A phosphorus-site vacancy neighboring a silicon dopant on an indium site in InP (charge 0, atom: P with 1 Si at 2.34 Å and 3 In at 2.57 to 2.59 Å, 2.3 Å from the defect) was studied in r²SCAN (remark: the vacancy's electrons may be shared out unevenly), where its net Bader charge on P in the ground state equals -0.97 e and its Bader charge difference Δq of P (defective minus pristine crystal) equals -0.15 e.